Simulation summary

When Ag3In2Sr (P6/mmm) is calculated with DFT (PBEsol), the formation energy per atom is -0.25 eV/atom. When NiRu (P4/mmm) is calculated with r2SCAN+SOC, the calculated VBM–CBM gap is 0.00 eV. We ran DFT (PBEsol) on CuHfZr (P4/nmm) and found that its lowest q = 0 optical phonon frequency ν_opt (minus sign if imaginary) is 69.76 cm-1, its phonon resistivity ρ_ph perpendicular to c at T = 300 K is 25.34 μΩ cm, its phonon-limited resistivity along the c axis at 300 K is 35.58 μΩ cm, its EPC constant λ is 0.359 and its electronic MFP λ_e (T = 300 K) is 6.764 nm. When AgGaGeSe4 (I-4) is calculated with ωB97X, the average volume per atom is 26.2 Å^3/atom.